Crystal, Space group, Case, Functional, Remark, Result
amorphous InGaZnO₄ surface at a coverage of 6.9 OH per nm², -, "C atom (in C4H12N2Zr; bonded to 3 H and N; one of 4 alike) of the adsorbed product of the step O-H* + O-Zr(NMe2)3* → (O)2Zr(NMe2)2* + HNMe2 (earlier: Zr(NMe2)4 binds at O-H and loses NMe2 as HNMe2), adsorption density 0.86 nm⁻²", HSE06 ΔSCF on r2SCAN+rVV10 geometries, "its lab check passed, but had no case like this; one small patch, and a learned potential made the glass; the surface is metastable, as it has a lower form; the product may have lower forms", "core-level C 1s binding energy (from the vacuum level of the adsorbate-free surface, calibrated to one measured line) 290.13 eV"
α-cristobalite SiO2(101) with 4.9 single silanols per nm², -, "reaction O-GaEt2* + H2O2 → O-GaEt(OEt)* + H2O (oxidant's insertion; following O-H* + GaEt3 → O-GaEt2* + C2H6; the grafted Ga is bonded to one O and one OH of the surface), 1.63 nm² cell", rev-vdW-DF2//r2SCAN+rVV10, not checked against measurements; a higher saddle may lie on the way; the saddle covers only a later part of the step; the saddle covers only part of the step, reverse barrier (from the adsorbed products) 0.09 eV
Ni2Si, Pnma, interstitial Mn, r2SCAN, not checked against measurements; it pushes an atom of Ni off its site, solution energy (against bulk Mn) 3.37 eV
hexagonal lanthana, P-3m1, "defect pair of Hf incorporated on the La sublattice and Hf incorporated on the La sublattice (Hf_La–Hf_La), charge -1, spin 1/2, about C1 symmetry, nucleus: La with 7 O at 2.37 to 3.10 Å, with the most spin", HSE06, this charge is never the stable one; the cell is far too small for this state; the isotropic part lacks core polarization, isotropic ¹³⁹La hyperfine coupling a 54.2 MHz; axial ¹³⁹La hyperfine coupling b (A∥ = a + 2b) 7.75 MHz